DFT results

CaF4Rb2 (I4/mmm), (001)-oriented surface | r2SCAN+rVV10 | γ_surf 0.3 J/m2
P2Se6Sr2 (P21/c), (010)-oriented surface | DFT (r2SCAN) | γ_surf 0.3 J/m2
GaTi3N2 (P63/mmc), (10-10) surface | DFT (r2SCAN) | γ_surf 1.7 J/m2
ScMn6GaGe5 (P-6m2), (10-11) surface | DFT (r2SCAN) | γ_surf 1.4 J/m2
InPd2Sr (P63/mmc), (10-13)-oriented surface | DFT (r2SCAN) | γ_surf 0.9 J/m2
Ta2ReOs (Fm-3m), (331) surface | DFT (r2SCAN) | γ_surf 3.1 J/m2
Fe8Ir (I4/mmm), (310)-oriented surface | DFT (r2SCAN) | γ_surf 2.6 J/m2
RuSi2Th (P21/m), (010)-oriented surface | DFT (r2SCAN) | γ_surf 1.7 J/m2
S4SiSr2 (P21/m), (10-1)-oriented surface | DFT (r2SCAN) | γ_surf 0.3 J/m2
Cu2GeSSe2 (Cmc21), (001)-oriented surface | DFT (r2SCAN) (remark: may be polar) | γ_surf 0.3 J/m2
chalcopyrite BeSnAs2 (I-42d), (110) surface | DFT (r2SCAN) | γ_surf 0.8 J/m2
Al2F9Sc (P-3m1), (0001)-oriented surface | DFT (r2SCAN) | γ_surf 0.9 J/m2